According to HSE06@PBE, the wurtzite silicon carbide (112̄0) surface (6.2 Å film with H-terminated surfaces) has a calculated E_g^dir of 4.423 eV. When bulk SiC (cubic, F-43m) is measured, the smallest direct gap is 6.0 eV (300 K).
At the HSE03 level, the (11-20) surface of AgHF2 (space group R-3m) (5.6 Å film) shows a calculated E_g^dir of 3.694 eV.